Simulation summary

crystal & space group & system & theory & remark & result \\
\hline
WC-type molybdenum mononitride & - & under biaxial strain of +2.4% in the (0001) plane, other dimensions fixed & PET-MAD-S 1.6 (machine-learned potential) & - & elastic strain energy 20.94 meV per atom; direction-averaged in-plane stress σ$_{ip}$ (positive for tension) 13.45 GPa \\
cubic potassium niobate & - & under biaxial strain of +2.25% in the (001) plane, other dimensions fixed & CHGNet 0.3.0 (machine-learned potential) & - & elastic strain energy 17.14 meV per atom; direction-averaged in-plane stress σ$_{ip}$ (positive for tension) 8.729 GPa \\
Sr$_3$HfTi$_2$O$_9$ & P4/mmm & -1.6% (110) biaxial strain & r2SCAN & - & elastic strain energy 8.195 meV per atom; direction-averaged in-plane stress σ$_{ip}$ (positive for tension) -6.417 GPa \\
hcp iron & P6$_3$/mmc & +1.5% (10$\bar{1}$0) biaxial strain & SevenNet-0 (machine-learned potential) & - & elastic strain energy 2.283 meV per atom; direction-averaged in-plane stress σ$_{ip}$ (positive for tension) 1.901 GPa \\
Sb$_2$SeTe$_2$ & R3m & +1% strain along the [1$\bar{1}$00] axis, no transverse cell relaxation & PBE+D3(BJ) & - & elastic strain energy 0.743 meV per atom; uniaxial tensile stress (negative in compression) 0.827 GPa \\
Ti$_7$NiSi$_8$ & Pm & -0.75% (001) biaxial strain & PET-OMat-S (machine-learned potential) & - & elastic strain energy 1.467 meV per atom; direction-averaged in-plane stress σ$_{ip}$ (positive for tension) -2.131 GPa \\
Cd$_5$HgS$_6$ & Cm & under biaxial strain of +1.5% in the (001) plane, other dimensions fixed & PET-OMat-S+D3(BJ) (machine-learned potential) & - & elastic strain energy 4.592 meV per atom; direction-averaged in-plane stress σ$_{ip}$ (positive for tension) 1.877 GPa \\
t-selenium & - & -1.5% strain applied along the [11$\bar{2}$0] axis & PBEsol+D3(BJ) & doubtful: it relaxed to a cell whose proportions differ from the given one's by over 8% & elastic strain energy 0.844 meV per atom; uniaxial tensile stress (negative in compression) -0.635 GPa \\
magnesium phosphide & Pn$\bar{3}$m & -1.5% (111) biaxial strain & PBE & - & elastic strain energy 3.957 meV per atom; direction-averaged in-plane stress σ$_{ip}$ (positive for tension) -1.982 GPa \\
ZnSc$_2$O$_4$ & Fd$\bar{3}$m & -2% (001) biaxial strain & PBEsol & - & elastic strain energy 7.235 meV per atom; direction-averaged in-plane stress σ$_{ip}$ (positive for tension) -5.029 GPa \\
Zn2SeTe & P3m1 & +3% shear strain between [1-100] and [0001] & Stillinger-Weber (force field) & - & elastic strain energy 2.039 meV per atom; shear stress σ$_s$ 0.843 GPa \\
Al$_4$Se$_3$S & P3m1 & +3% (0001) biaxial strain & PBE+D3(BJ) & - & elastic strain energy 14.58 meV per atom; direction-averaged in-plane stress σ$_{ip}$ (positive for tension) 3.185 GPa \\
Mg$_2$Cd$_2$Se$_3$Te & Cm & +1.2% (001) biaxial strain & PBE & - & elastic strain energy 1.359 meV per atom; direction-averaged in-plane stress σ$_{ip}$ (positive for tension) 0.622 GPa \\
Ag$_2$Ni$_3$Sn$_2$ & C2/m & -1.5% strain applied along the [010] axis & PET-OMat-S (machine-learned potential) & - & elastic strain energy 0.826 meV per atom; uniaxial tensile stress (negative in compression) -1.005 GPa \\
Al$_3$NO$_3$ & R$\bar{3}$m & -1% strain applied along the [0001] axis & PBEsol & - & elastic strain energy 1.362 meV per atom; uniaxial tensile stress (negative in compression) -4.516 GPa \\
Hf$_3$ZrO$_8$ & P$\bar{4}$2m & -0.5% (001) biaxial strain & PET-MAD-S 1.6 (machine-learned potential) & - & elastic strain energy 1.088 meV per atom; direction-averaged in-plane stress σ$_{ip}$ (positive for tension) -3.084 GPa \\
vanadium diselenide & - & 2D slab, biaxial in-plane strain ε = +1% & SevenNet-0 (machine-learned potential) & - & elastic strain energy 1.099 meV per atom; mean in-plane 2D stress (positive = tensile) 0.542 N/m \\
SrCeO3 & P3m1 & -2% biaxial strain in the (0001) plane & PBEsol+U & - & elastic strain energy 9.855 meV per atom; direction-averaged in-plane stress σ$_{ip}$ (positive for tension) -5.379 GPa \\
Sc3AlN4 & R-3m & -1.5% uniaxial strain along [11-20], other dimensions held & PET-OMat-S (machine-learned potential) & - & elastic strain energy 3.145 meV per atom; uniaxial tensile stress (negative in compression) -6.338 GPa \\
Cd$_2$ZnSeTe$_2$ & P3m1 & under biaxial strain of +1.6% in the (10$\bar{1}$0) plane, other dimensions fixed & PBE & doubtful: it includes the strain energy of another functional's geometry & elastic strain energy -8.107 meV per atom \\
CuGaSSe & Cc & +1.2% (100) biaxial strain & RPBE & - & elastic strain energy 2.262 meV per atom; direction-averaged in-plane stress σ$_{ip}$ (positive for tension) 1.309 GPa \\
rutile TiO2 & P42/mnm & +0.75% biaxial strain in the (001) plane & Buckingham (force field) & - & elastic strain energy 1.584 meV per atom; direction-averaged in-plane stress σ$_{ip}$ (positive for tension) 3.309 GPa \\
wurtzite magnesium telluride & - & +1.5% (10$\bar{1}$0) biaxial strain & PET-OMAD-S+D3(BJ) (machine-learned potential) & - & elastic strain energy 2.129 meV per atom; direction-averaged in-plane stress σ$_{ip}$ (positive for tension) 0.732 GPa \\
Mg$_2$Zn$_3$O$_5$ & Imm2 & -3% strain applied along the [100] axis & MACE-MPA-0 (machine-learned potential) & - & elastic strain energy 4.586 meV per atom; uniaxial tensile stress (negative in compression) -4.028 GPa \\
SrCaCo$_2$O$_4$ & I4/mmm & under biaxial strain of +1.5% in the (110) plane, other dimensions fixed & rigid-ion Morse (force field) & doubtful: it relaxed to a cell whose proportions differ from the given one's by over 8% & elastic strain energy 3.652 meV per atom; direction-averaged in-plane stress σ$_{ip}$ (positive for tension) 2.838 GPa \\
K$_2$CaC$_2$O$_6$ & R$\bar{3}$m & -1.5% (0001) biaxial strain & MACE-MPA-0 (machine-learned potential) & - & elastic strain energy 2.766 meV per atom; direction-averaged in-plane stress σ$_{ip}$ (positive for tension) -2.043 GPa \\
brannerite-type zinc metavanadate & - & -1.6% (001) biaxial strain & r2SCAN & - & elastic strain energy 3.894 meV per atom; direction-averaged in-plane stress σ$_{ip}$ (positive for tension) -3.314 GPa \\
YAlN$_2$ & P3m1 & under biaxial strain of -2.4% in the (0001) plane, other dimensions fixed & PET-OMAD-S (machine-learned potential) & - & elastic strain energy 15.74 meV per atom; direction-averaged in-plane stress σ$_{ip}$ (positive for tension) -7.904 GPa \\
WMo$_3$S$_8$ & Pmm2 & -3% (010) biaxial strain & PBE+D3(BJ) & - & elastic strain energy 30.46 meV per atom; direction-averaged in-plane stress σ$_{ip}$ (positive for tension) -9.666 GPa \\
GeSiO$_4$ & Cmmm & +1% strain applied along the [010] axis & r²SCAN0 & doubtful: it includes the strain energy of another functional's geometry & elastic strain energy 4.618 meV per atom \\
BaSrHfTiO$_6$ & Cm & +2% strain applied along the [001] axis & r2SCAN & - & elastic strain energy 4.239 meV per atom; uniaxial tensile stress (negative in compression) 5.325 GPa \\
manganese molybdate & Cmmm & +1% (010) biaxial strain & LDA & doubtful & elastic strain energy 3.768 meV per atom \\